- Hf₂TiVO₈ (Imm2, No. 44): SevenNet-0 (machine-learned potential) (remark: doubtful: the cell and its end members may not have kept one structure) mixing energy relative to HfVO₄ and HfTiO₄ in the I41md structure 0.801 meV/atom